Computed values

formula, symmetry, theory, transverse speed of sound in a polycrystal [km/s], elastic Debye temperature [K]
hexagonal CoGeTi, P-62m, PBEsol, 3.443, 483.5